compound	space group	functional	result
CFe₂HfSi	Cmcm	r2SCAN with spin–orbit coupling	MCA constant 0.89 MJ/m³; magnetocrystalline anisotropy energy 0.17 meV per magnetic atom
Al₂IrMn₂PtTi₂	P-4m2	r2SCAN with spin–orbit coupling	MCA constant 1.74 MJ/m³; magnetocrystalline anisotropy energy 1.2 meV per magnetic atom
ordered Zr₀.₅Ti₁.₅Mn	P4/mmm	r2SCAN with spin–orbit coupling	MCA constant -0.16 MJ/m³; magnetocrystalline anisotropy energy -0.047 meV per magnetic atom
CrFeV₄	P4/mmm	r2SCAN with spin–orbit coupling	MCA constant -0.068 MJ/m³; magnetocrystalline anisotropy energy -0.0080 meV per magnetic atom
Al₂FeMo	P4/mmm	r2SCAN with spin–orbit coupling	MCA constant 0.41 MJ/m³; magnetocrystalline anisotropy energy 0.14 meV per magnetic atom
NiTi2Te4	C2/m	r2SCAN with spin–orbit coupling	MCA constant 0.60 MJ/m³; magnetocrystalline anisotropy energy 0.20 meV per magnetic atom
CoRhAl2	P4/mmm	r2SCAN with spin–orbit coupling	MCA constant 0.064 MJ/m³; magnetocrystalline anisotropy energy 0.020 meV per magnetic atom
MnRh4CuAl2	P4/mmm	r2SCAN with spin–orbit coupling	MCA constant 0.16 MJ/m³; magnetocrystalline anisotropy energy 0.11 meV per magnetic atom
Co₂Ge₂MgY	P-3m1	r2SCAN with spin–orbit coupling	MCA constant -0.34 MJ/m³; magnetocrystalline anisotropy energy -0.10 meV per magnetic atom
ZrCoH3	Cmcm	r2SCAN with spin–orbit coupling	MCA constant 0.042 MJ/m³; magnetocrystalline anisotropy energy 0.011 meV per magnetic atom
VSbO4	I41md	r2SCAN with spin–orbit coupling	MCA constant 0.013 MJ/m³; magnetocrystalline anisotropy energy 0.0052 meV per magnetic atom
MnSbZr	Pnma	r2SCAN with spin–orbit coupling	MCA constant 0.33 MJ/m³; magnetocrystalline anisotropy energy 0.12 meV per magnetic atom
FeGa₃Ta₂	P6₃/mmc	r2SCAN with spin–orbit coupling	MCA constant -0.13 MJ/m³; magnetocrystalline anisotropy energy -0.070 meV per magnetic atom
Co6Ge2Si	Amm2	r2SCAN with spin–orbit coupling	MCA constant 0.13 MJ/m³; magnetocrystalline anisotropy energy 0.014 meV per magnetic atom
CoSc	Cmcm	r2SCAN with spin–orbit coupling	MCA constant 0.0045 MJ/m³; magnetocrystalline anisotropy energy 0.0010 meV per magnetic atom
YFeSi	P-62m	r2SCAN with spin–orbit coupling	MCA constant 0.13 MJ/m³; magnetocrystalline anisotropy energy 0.044 meV per magnetic atom
Pd₃Pt₃Rh₂	Immm	r2SCAN with spin–orbit coupling	MCA constant 0.56 MJ/m³; magnetocrystalline anisotropy energy 0.21 meV per magnetic atom; magnetic anisotropy field H_K 3.2 T; κ (magnetic hardness) 1.88; upper limit of the energy product 39 kJ/m³
MnNiP2	Pmc21	r2SCAN with spin–orbit coupling	MCA constant 0.16 MJ/m³; magnetocrystalline anisotropy energy 0.048 meV per magnetic atom
CuGa₂Ir₄Mn	P4/mmm	r2SCAN with spin–orbit coupling	MCA constant 0.34 MJ/m³; magnetocrystalline anisotropy energy 0.23 meV per magnetic atom
CuFe₂Rh₉	P4/mmm	r2SCAN with spin–orbit coupling	MCA constant -0.27 MJ/m³; magnetocrystalline anisotropy energy -0.14 meV per magnetic atom
FeRh₃Zn₂	P4/mmm	r2SCAN with spin–orbit coupling	MCA constant -0.54 MJ/m³; magnetocrystalline anisotropy energy -0.27 meV per magnetic atom
Fe₈Mn₄Y	I4/mmm	r2SCAN with spin–orbit coupling	MCA constant -0.066 MJ/m³; magnetocrystalline anisotropy energy -0.0061 meV per magnetic atom
ZrCoAs	Pnma	r2SCAN with spin–orbit coupling	MCA constant 0.047 MJ/m³; magnetocrystalline anisotropy energy 0.013 meV per magnetic atom
BaF₆KV	P3m1	r2SCAN with spin–orbit coupling	MCA constant -0.16 MJ/m³; magnetocrystalline anisotropy energy -0.13 meV per magnetic atom